Calculated properties

Formula; Symmetry; Case; Theory; Remark; Result
Hg3Cd3S4Se2; P3m1; I_Se center (next to 4 Cd), 1 in every 6 substituted; r²SCAN; -; "lattice constant a 4.278 Å; lattice constant c 20.92 Å; mean distance from the doped site to its 4 nearest neighbours 3.037 Å; change in volume per atom 2.515 %"
Ni3PdTiZrHfAs4; P1; V_As⁰ center (7-fold site), vs. pure elements, 33 atoms/cell; PET-OMat-S (machine-learned potential); -; formation energy 3.18 eV
Ta-Nb-W-Mo compound TaNbWMo; Cmm2; Zr_Ta center, 1 in every 9 substituted; SCAN+rVV10; doubtful: it includes the strain energy of another functional's geometry; substitution energy 0.78 eV
MnP-type PdSi; Pnma; Li_Pd center, 1 in every 16 substituted; r²SCAN; -; density of states within about 0.4 eV of the Fermi level 0.268 states/eV per atom